Formula & Space group & System & Functional & Result & experimental value \\
\hline
YPa2S3 & I4/mmm & - & HSE06 & computed energy band gap 0.00 eV & - \\
IrTi2 & Cmcm & 193Ir Mössbauer parameters & r2SCAN & Ir IS vs. Ir metal 1.53 mm/s & - \\
La6SbP3S2 & C2/m & - & r2SCAN+rVV10 & ħω_p 3.43 eV; root-mean-square Fermi velocity 6.37 ×10⁵ m/s; product of resistivity and mean free path 27.3 ×10⁻¹⁶ Ω m²; lowest plasma frequency ω_p 3.29 eV; ω_p,max 3.52 eV; ρ_0λ along the best axis 26.1 ×10⁻¹⁶ Ω m² & - \\
Cs2TiO8P2 & P212121 & - & r2SCAN & energy offset between the first and second valence bands 0.00 eV & - \\
Sc3ZnGa & Cmcm & - & r2SCAN & elastic constant C11 153 GPa; elastic constant C12 61.5 GPa; elastic constant C13 16.0 GPa; elastic constant C22 104 GPa; elastic constant C23 61.1 GPa; elastic constant C33 153 GPa & - \\
Nb2TaO7F & Cmmm & - & r2SCAN & slope of E_g versus pressure 12.7 meV/GPa; computed band gap volume deformation potential -3.06 eV; computed rate of change of the minimum vertical gap with the natural logarithm of volume -3.63 eV; bulk modulus under hydrostatic loading 241 GPa & - \\
Al2Fe3Si3O12 & Cc & - & r2SCAN+U & slope of E_g versus pressure -4.3 meV/GPa; computed band gap volume deformation potential 0.77 eV; computed rate of change of the minimum vertical gap with the natural logarithm of volume 1.00 eV; volume scaling exponent of the magnetic moment 0.02; bulk modulus under hydrostatic loading 180 GPa & Al2Fe3Si3O12 (garnet (almandite), Ia-3d): bulk modulus = 168 GPa (298 K, isothermal, K0' set to 5.45, X-ray diffraction) \\
C6H5NO7PbS & P-1 & - & r2SCAN+rVV10 & energy above the convex hull 331 meV per atom; cohesion energy 4.83 eV/atom; ρ_calc 3.24 g/cc; formation enthalpy with spin-orbit coupling -0.581 eV/atom & - \\